DFT results

Crystal	Space group	System	Functional	Remark	Result
Ir₂InYO₇	Imma	-	GGA-PBEsol	-	density 9.161 g/cm³; mean distance to the nearest neighbour 2.022 Å; lattice constant a 7.002 Å; lattice constant b 7.220 Å; lattice constant c 10.04 Å; mean distance from Y to its 8 nearest neighbours 2.379 Å
kesterite ZnCu₂GeS₄	I4̄	rhenium-on-copper substitution (site 1 of 2), site fraction 1/10	LDA	doubtful: it includes the strain energy of another functional's geometry	substitution energy 3.5 eV
AlPd₄(001) slab	P2₁3	6.6 Å thick film	GGA-PBEsol	-	density of states within about 0.2 eV of the Fermi level 0.690 states/eV per atom
PdTe	-	(112̄0)-oriented film, around 10 angstroms thick, outermost palladium swapped out for nickel	GGA-PBEsol	-	work function 4.6 eV
ordered Ta₀.₂₅Nb₀.₇₅Al₃	P2/m	neutral aluminum vacancy (site 2 of 6), 32 atoms/cell	GGA-PBEsol	-	density of states within about 0.4 eV of the Fermi level 0.366 states/eV per atom
Mn₂PbCl₆	P3̄1m	-	r²SCAN+rVV10	-	largest spin moment on one atom 4.578 μB
Cd₃Mg₂SSe₄	R3m	-	LAK	-	mean electron mass 0.18 m_e
shandite Sn₂Co₃Se₂	R3̄m	neutral cobalt on the selenium site, 28 atoms/cell	r²SCAN	-	mean outward shift of the defect site's first shell of neighbours -0.090 Å; largest shift of a host atom 0.090 Å
AlInY₂N₄	Pm	lead-on-aluminum substitution, site fraction 1/4	BLYP	-	net spin moment of the cell 0.926 μB; largest spin moment on one atom 0.226 μB
Sc4AlSeS2	P2/m	-	PET-OMAD-S (machine-learned potential)	-	volume 19 Å³/atom
Nb4WGe3	I4/mcm	-	vdW-DF2	-	density of states within about 0.4 eV of the Fermi level 0.567 states/eV per atom
InTlSrBaI₆	R3	-	LDA	-	hole mass (harmonic mean over directions) 0.843 m_e; energy of mixing from BaSrTl2I6 and BaSrIn2I6 in the R3 structure 0.277 meV/atom
Ca5Mg4Al	P4/mmm	(110) surface, 8.2 Å film	MS0	-	calculated band gap 0.0 eV
Ni₅Ir₄	I4/mmm	-	HSE03	-	calculated band gap 0.0 eV
NiCoRu(100) slab	C2/m	5.2 Å thick film	GGA-PBEsol	-	surface energy 2.8 J/m2
Heusler GaMnCo₂	Fm3̄m	molybdenum-on-manganese substitution, site fraction 1/8	r²SCAN	-	density of states within about 0.4 eV of the Fermi level 0.634 states/eV per atom; spin polarisation near the Fermi level 19.18 %; net spin moment of the cell 32.74 μB; largest spin moment on one atom 3.129 μB
CrK₃H₆	Fm3̄m	neutral potassium vacancy (6-fold site), 40-site supercell, all Δμ = 0 relative to the elemental phases	r²SCAN	-	defect formation energy 2.8 eV
grossite (Al₄CaO₇)	-	-	HSEsol	-	calculated widest gap near the Fermi level 5.859 eV; calculated gap between filled and empty levels 5.859 eV
ReMo₃S₄Se₄	Pmm2	neutral selenium vacancy (next to 1 Mo and 2 Re), 24 atoms/cell	GFN1-xTB (tight binding)	doubtful: it relaxed to a cell whose proportions differ from the given one's by over 8%	density of states within about 0.4 eV of the Fermi level 0.211 states/eV per atom
Cu₄Mg₂Ca(100) slab	I4/mcm	7.7 Å thick film	HISS	doubtful: it includes the strain energy of another functional's geometry	surface energy 0.9 J/m2
Zr5GeSb3	P63/mcm	Ga substituting for Ge, 1 in 4	r²SCAN	-	density of states within about 0.4 eV of the Fermi level 0.436 states/eV per atom
NiAu2In	P4/mmm	Pt substituting for Au, 1 in 16	HSE06	-	substitution energy -0.7 eV
FeAl5	Pmma	-	GGA-PBEsol	without LO-TO splitting	top optical phonon 422 cm-1
Rh₂V₅Ta	P4̄m2	-	LDA	-	density of states within about 0.4 eV of the Fermi level 1.011 states/eV per atom